First-principles data

PBEsol+U gives MnHfO3 (R3c) an optical dielectric constant of 4.77, a minimum optical phonon frequency at q = 0 of 122 1/cm and a maximum zone-center phonon frequency with LO-TO splitting of 748 1/cm.

DFT (r2SCAN) gives SrLaRuO4 (I4mm) (remark: the magnetic order is undecided) a largest atom-resolved magnetic moment of 0.59 Bohr magnetons, a net magnetization of 0.12 T, an absolute value of the spin polarization at EF of 98 % and an energy advantage of parallel spin alignment over the best alternative arrangement of 1 meV per magnetic atom.

r2SCAN0 predicts that Cs2SiF6 (Fm-3m) has a calculated smallest direct gap of 10.69 eV and a D_calc of 3.90 g/cm³.

hybrid DFT (HSE06) predicts that NaLiTe (F-43m) has a calculated band gap of 3.4 eV.

r2SCAN+rVV10 predicts that Na3TaSe2S2 (Fmm2) has an O2 uptake by weight in the first reaction step of 5.1 %.

DFT (r2SCAN) predicts that BaCdO2 (P63/mmc) has a ΔEf of -1.8 eV atom⁻¹.

DFT (r2SCAN) predicts that InAlTe3 (Cm) has a ΔE vs. competing phases of 19 meV per atom.

r2SCAN+U+V (U and V by linear response) predicts that Cs2Co3S4 (Ibam) (element: Co) has a maximum local magnetic moment (r2SCAN+U+V) of 2.59 Bohr magnetons.

DFT (r2SCAN) predicts that Na2LiCuF6 (Fm-3m) has a calculated band gap of 2.0 eV.

DFT (r2SCAN) gives Os3Ir2Cu3 (P-6m2) a shear modulus of elasticity of 144 GPa and a Young's modulus of elasticity of 370 GPa.

DFT (r2SCAN) gives perovskite-type Sc3InB a D_calc of 4.22 g/cm³, a ΔE vs. competing phases of 82 meV per atom, a cohesive energy of the solid of 4.62 eV atom⁻¹ and a total DOS at the Fermi energy of 0.83 per eV per atom.

DFT (r2SCAN) gives BaCo2O4 (Ama2) a total magnetic moment per atom of 0.0 μB/atom.

DFT (r2SCAN) gives CoNi3Pt4 (P4/mmm) a largest atom-resolved magnetic moment of 2.22 Bohr magnetons, a net magnetization of 0.71 T, an absolute value of the spin polarization at EF of 66 % and an energy advantage of parallel spin alignment over the best alternative arrangement of 25 meV per magnetic atom.

hybrid DFT (HSE06) predicts that ordered Hg0.5Zn0.5F2 (Cmmm) has a total magnetic moment per atom of 0.0 μB/atom.

PBEsol, harmonic predicts that La4Si2Bi (I-42d) has a softest optical mode frequency at q = 0 in GGA-PBEsol (negative if unstable) of 50 1/cm, an ω_max(Γ) (PBEsol, no NAC) of 248 1/cm, a lowest cell-doubling zone-boundary phonon frequency from PBEsol (imaginary frequencies given as negative) of 38 1/cm, a GGA-PBEsol frequency of the leading phonon instability (negative, 0 if absent) of 0 1/cm, a maximum phonon frequency (PBEsol) of 252 1/cm and an average phonon wavenumber in GGA-PBEsol of 119 1/cm.

r2SCAN+rVV10 gives Na2LiAs (F-43m) a D_calc of 2.78 g/cm³, a ΔE vs. competing phases of 59 meV per atom and a cohesive energy of the solid of 2.32 eV atom⁻¹.

r2SCAN+rVV10 gives TlAg2CuTe2 (P-1) a bulk modulus of 38 GPa.

DFT (PBE) predicts that FeNiP (Pnma) has a ΔEf of -0.5 eV atom⁻¹.

rev-vdW-DF2 predicts that RbC8I (Pm) has a ΔEf of -0.3 eV atom⁻¹.

hybrid DFT (HSE06) predicts that α-quartz GeO2 (P3121) has a total magnetic moment per atom of 0.0 μB/atom.

DFT (r2SCAN) gives chalcopyrite BeCN2 a bulk modulus of 332 GPa.

DFT (r2SCAN) gives GdRh5Tl4 (P4/m) a largest atom-resolved magnetic moment of 7.03 Bohr magnetons, a net magnetization of 0.46 T, an absolute value of the spin polarization at EF of 5 % and an energy advantage of parallel spin alignment over the best alternative arrangement of 0.0 meV per magnetic atom.

r2SCAN+U gives Li2VO2(PO4) (Pna21) a total magnetic moment per atom of 0.0 μB/atom.

DFT (r2SCAN) predicts that LiNiRhAs (P4/nmm) has a D_calc of 8.45 g/cm³, a ΔE vs. competing phases of 108 meV per atom, a cohesive energy of the solid of 4.06 eV atom⁻¹ and a total DOS at the Fermi energy of 0.37 per eV per atom.

hybrid DFT (HSE06) predicts that BiCl3 (Pnma) has a calculated smallest direct gap of 4.46 eV.

DFT (r2SCAN) predicts that CsLiHg2S3 (P2221) has a D_calc of 5.75 g/cm³, a ΔE vs. competing phases of 64 meV per atom and a cohesive energy of the solid of 2.48 eV atom⁻¹.

DFT (r2SCAN) gives Cd3(AsO4)2 (C2/m) a total magnetic moment per atom of 0.0 μB/atom.

r2SCAN+U predicts that Sr4Co3IrO12 (P1) has a largest atom-resolved magnetic moment of 2.81 Bohr magnetons, a net magnetization of 0.00 T and an energy advantage of parallel spin alignment over the best alternative arrangement of -17 meV per magnetic atom.

hybrid DFT (HSE06) predicts that Tl2HfO2F2 (Cmmm) has a calculated smallest direct gap of 3.95 eV, a D_calc of 8.01 g/cm³ and a ΔE vs. competing phases of 45 meV per atom.

DFT (PBE) gives RhP2 (Pa-3) a ΔEf of -0.5 eV atom⁻¹.

hybrid DFT (HSE06) predicts that cubic K2PtBr6 (Fm-3m) has a calculated smallest direct gap of 2.03 eV.

r2SCAN+U predicts that Ac2NiPdO6 (P21/c) has a total magnetic moment per atom of 0.0 μB/atom.